Simulation summary

At the r2SCAN+rVV10 level, a C atom (in C6H18ClGaSbSi2; bonded to 3 H and Si; one of 6 alike) of the adsorbed product of the step O-GaCl2* + Sb(SiMe3)3 → O-GaCl(Sb(SiMe3)2)* + SiMe3Cl (earlier: GaCl3 monomer binds at O-H and loses Cl as HCl) on α-cristobalite SiO2(101) slab with single (Q3) silanols at a coverage of 4.9 nm⁻² (0.61 nm⁻² coverage) (remark: the product may have lower forms) shows an internuclear distance of the carbon-hydrogen bond of 1.09 Å, an internuclear distance of the carbon-silicon bond of 1.87 Å and a height above the topmost non-hydrogen atom of the adsorbate-free surface of 3.9 Å. At the r2SCAN+rVV10 level, a C atom (in C8H19N2Si; bonded to 3 H and C; one of 6 alike) of reacted SiH2(NHtBu)2 (split into C8H19N2Si (on N and Si), H (on Si) and 2 × H (on N)) on adsorbate-free β-Si3N4(0001) (0.67 nm⁻² coverage) (remark: the surface is metastable, as it has a lower form; other products may be lower) shows an internuclear distance of the carbon-hydrogen bond of 1.09 Å, a C-C bond distance of 1.54 Å and a height above the topmost non-hydrogen atom of the adsorbate-free surface of 2.0 Å. According to r2SCAN+rVV10, a C atom (bonded to 3 H and C) of intact adsorbed acetic acid on monoclinic HfO2 with a fluorinated (001) face carrying bridging fluorine at an areal density of 7.6 nm⁻² (0.95 nm⁻² coverage) (remark: one of several forms of this termination; the surface is metastable, as it has a lower form) has an internuclear distance of the carbon-hydrogen bond of 1.09 Å, a C-C bond distance of 1.49 Å and a height above the topmost non-hydrogen atom of the adsorbate-free surface of 3.1 Å.